* monoclinic HfO2, pair made of an In-on-Hf substitution and a Ti-on-Hf substitution, charge 0, spin 1/2, about C1 symmetry, nucleus: Hf with 7 O at 2.04 to 2.21 Å, 2.21 Å from the atom with the most spin: r²SCAN on HSE06 geometries (remark: a lower, rearranged state exists) net spin on the atom (in its Voronoi cell) -0.012 electrons